Simulation summary

[DFT-r2SCAN] Hf0.5Zr0.5O2 in the polar orthorhombic Pca2_1 phase, (001) layer strained biaxially by 0%, random alloy modelled by a single Hf16Zr16O64 SQS, no domain walls, long axis as 1 and polarization direction as 3, fluorite taken as the nonpolar reference (remark: not checked against measurements): elastic modulus C44 = 92 GPa, elastic modulus C55 = 89 GPa, elastic modulus C66 = 130 GPa
[r2SCAN + dilute-defect thermodynamics] Al1 Cu1 (C2/m), native Cu interstitial, angle between the a and c axes of 125° (remark: not checked against measurements): low-temperature effective formation energy at exact stoichiometry = 0.50 eV
[HISS] an O vacancy near the interface of Al2O3 on As-terminated In0.5Ga0.5As(001), 3.6 Å into the amorphous Al2O3 from interface 1, the upper As-terminated (001) face of In0.5Ga0.5As against Al2O3, at a site bonded to 3 Al, Fermi level at the VBM of In0.5Ga0.5As, against O2 molecules (remark: one site in one model; not checked against measurements): formation energy of the 0 charge state = 7.09 eV
[r2SCAN+rVV10] Ti_1 on Cu(111): nearest-neighbor Cu distance at the saddle point of the minimum-barrier hop = 2.42 Å, adatom height at the transition state of the easiest hop, relative to the clean surface's outermost atom = 1.92 Å, atoms-in-molecules (AIM) charge at the saddle point of the minimum-barrier hop = 0.97 e, abs(m_s) of the adatom from Hirshfeld partitioning, saddle point of the lowest-barrier hop = 1.90 Bohr magnetons
[transition-state theory on optB88-vdW//r2SCAN+rVV10] amorphous SiO2 surface bearing 4.1 OH groups per nm², reaction [C4H9O3P]H* + Hf(OtBu)4 → [C4H9O3P]Hf(OtBu)3* + tBuOH (Hf(OtBu)4 = tetrakis(tert-butoxo)hafnium) at a full inhibitor layer of butylphosphonic acid (bound by BuPO3H2 + OH* → PC4H10O3* + H2O; 3.4 per nm²), less one molecule per cell,, 1.45 nm² surface unit cell, gas-phase pressure of 10 Pa (remark: not checked against measurements; a chelated product may be lower; an upper limit; one patch of a glass that a learned potential made; the slab has a lower form; with estimated vibrations): log10 of the net rate per site in s⁻¹ at 150 °C, ignoring competing reactions = 4.1, log10 of the net rate per site in s⁻¹ at 250 °C, ignoring competing reactions = 4.0, log10 of the net rate per site in s⁻¹ at 350 °C, ignoring competing reactions = 4.0
[PBE0-D3(BJ)//ωB97X-D3(BJ)] the gas-phase dissociative ionization e⁻ + Zr(NEtMe) → Zr + NEtMe⁺ (rearranged) + 2 e⁻ (remark: not checked against measurements; a ground state's spin is unsure; an atom's spin-orbit lowering may be too small): thermochemical threshold at 0 K = 8.75 eV
[CCSD(T)//ωB97X-D3(BJ)] dissociative electron attachment to gas-phase Au(OH) giving Au⁻ + OH (remark: not checked against measurements): thermochemical threshold at 0 K = 0.09 eV
[ωB97M-V//ωB97X-D3(BJ)] gas-phase dissociative ionization e⁻ + Ni(acac)2 → Ni(acac) + acac⁺ (rearranged) + 2 e⁻, acac: acetylacetonato (remark: not checked against measurements; a ground state's spin is unsure; spin-contaminated): thermochemical threshold at 0 K = 12.02 eV
[TASK on r2SCAN geometries] antimony-doped SiGe (F-43m) with a dopant concentration of 8.7×10²⁰ atoms/cm³ (3.7% of the germanium replaced), long-range-ordered alloy, regularly spaced neutral dopants, constrained to the pristine r2SCAN cell, no SO coupling (remark: the same calculation in HSE06 missed its lab check): computed carrier-induced bandgap shift at matched electron density (undoped host, uniform neutralising background) = -0.029 eV, optical mass m_opt with the donors replaced by host atoms and jellium at the same free-electron count = 0.359 m_0, bare plasma energy of the jellium-doped host at the same electron density = 1.82 eV
[r2SCAN+rVV10] the 180° domain wall on (11-20) in wurtzite Al0.917Sc0.083N, the armchair inversion boundary, one random arrangement of 240 sites (remark: not checked against measurements): E_DW = 268 mJ/m², mean barrier for sideways motion of the flat domain wall by one step = 280 mJ/m²
[DFT-PBEsol] H at a Σ = 7 (0001) twist boundary in hcp Ru, Γ = 1/1.33 atoms/nm² (remark: only its sign in r2SCAN was checked against measurements): Rice-Wang change in work of separation per solute atom, solute at its most stable site on either fracture surface (negative if embrittling) = -0.68 eV
[LC-ωPBE-D3(BJ)/SMD//B3LYP-D4] the aqueous oxidation of the Si-Si bond of SiHF-Si on an edge of a ten-atom cage cut from silicon and capped with H, as on a (100) face (a cluster model of silicon) by HO2⁻, 3 further explicit waters, etchant at 1 mol/L, multistep oxidation (remark: this method missed its lab check): ΔG‡ at 25 °C (maximum rise in G from the reactants or any prior minimum) = 47.2 kJ/mol, log10(k_Eyring/s⁻¹) per bond at 25 °C with 1 mol/L etchant = 4.5